GGA-PBEsol run on cubic NiIrZrMg [F-43m, No. 216] (remark: without LO-TO splitting) finished: highest zone-center phonon = 303 cm⁻¹
r²SCAN+rVV10 run on InSbGeTe4 [R3m] (remark: without LO-TO splitting) finished: highest zone-center phonon = 173 cm⁻¹
r²SCAN run on MgY2ScO [P4/mmm] (remark: without LO-TO splitting) finished: highest zone-center phonon = 379 cm⁻¹
PET-OMAD-S (machine-learned potential) run on tetragonal CdSiN2 [I-42d, No. 122] (remark: without LO-TO splitting) finished: highest zone-center phonon = 881 cm⁻¹
HSE run on Ba2IrO4 [I4/mmm], -1% uniaxial strain along [110] (remark: without LO-TO splitting) finished: highest zone-center phonon = 602 cm⁻¹
GGA-PBEsol run on Sc2AlN3 [P2/m] (remark: without LO-TO splitting) finished: highest zone-center phonon = 727 cm⁻¹
GGA-PBEsol run on In4LaY [F-43m] (remark: without LO-TO splitting) finished: highest zone-center phonon = 207 cm⁻¹
GGA-PBEsol run on trigonal GeRu2O6 [P-31m, No. 162], in the unit cell of PbRu2O6 (remark: without LO-TO splitting) finished: highest zone-center phonon = 573 cm⁻¹